DFT results

compound & case & theory & remark & change in the vacuum energy level from the adsorbate-free to the adsorbate-covered surface [eV] \\
\hline
dimerized Si(100) (2×1) with a monolayer of H, one on each dimer atom & reacted AlMe2(OiPr) (inserted into a surface Si-Si bond), adsorbed at a surface density of 0.85 × 10¹⁴ per cm² & r2SCAN on r2SCAN+rVV10 geometries & other products may be lower & -0.32 \\
β-Si$_3$N$_4$(0001) surface with 6.0 NH$_2$ and 6.0 NH groups per nm² & intact adsorbed AlCl3, adsorbed at a surface density of 0.67 × 10¹⁴ per cm² & r2SCAN on r2SCAN+rVV10 geometries & - & 1.38 \\
hydroxylated monoclinic HfO$_2$ (-111) facet with 2.3 terminal OH and 2.3 μ-OH groups per nm² & intact adsorbed MeOH, adsorbed at a surface density of 0.76 × 10¹⁴ per cm² & r2SCAN on r2SCAN+rVV10 geometries & - & -0.35 \\
hydroxylated α-cristobalite SiO$_2$(101) (single silanols, 4.9 OH/nm²) & adsorbed product of the step O-Hf(C5H5)(NMe2)2* + O3 → O-Hf(NMe2)2(C5H5O3)* (earlier: HfCp(NMe2)3 binds at O-H and loses NMe2 as HNMe2), adsorbed at a surface density of 0.61 × 10¹⁴ per cm² & r2SCAN on r2SCAN+rVV10 geometries & the product may have lower forms & -0.38 \\
amorphous Al2O3 with 7.2 F per nm² & intact adsorbed HBr, coverage 0.90 per nm² & r2SCAN on r2SCAN+rVV10 geometries & one small patch, and a learned potential made the glass; the surface is metastable, as it has a lower form; a bond of the surface opens & -0.06 \\
hydroxylated m-ZrO$_2$(-111) slab with 4.5 bridge-bonded OH per nm² of surface & adsorbed product of the step O-H* + SiCl4 → O-SiCl3* + HCl, adsorbed at a surface density of 0.75 × 10¹⁴ per cm² & r2SCAN on r2SCAN+rVV10 geometries & the product may have lower forms & 0.38 \\
bare AlN(10-10) & reacted AlCl3 (split into AlCl2 (on Al and N) and Cl (on Al)), coverage 1.08 per nm² & r2SCAN on r2SCAN+rVV10 geometries & other products may be lower & 0.44 \\
amorphous InGaZnO$_4$ bearing 6.9 OH groups per square nanometer & reacted F2 (split into F (on Ga and Zn) and F (on Ga)), adsorbed at a surface density of 0.86 × 10¹⁴ per cm² & r2SCAN on r2SCAN+rVV10 geometries & one small patch, and a learned potential made the glass; the surface is metastable, as it has a lower form; other products may be lower & 0.45 \\